dissociative electron capture by gaseous SiO$_{2}$ to give SiO⁻ and atomic oxygen by CCSD(T)//ωB97X-D3(BJ) (remark: not checked against measurements) => E$_{th}$ (thermochemical, 0 K) 4.26 eV
gas-phase dissociative ionization e⁻ + GaMe2(NMe3) → GaMe2⁺ + NMe3 + 2 e⁻ by B2GP-PLYP-D3(BJ)//ωB97X-D3(BJ) (remark: not checked against measurements) => E$_{th}$ (thermochemical, 0 K) 6.67 eV
gas-phase dissociative electron attachment e⁻ + In(MeCp)Me → In(MeCp) + CH3⁻ by r²SCAN-D4//ωB97X-D3(BJ) (remark: not checked against measurements) => E$_{th}$ (thermochemical, 0 K) 0.35 eV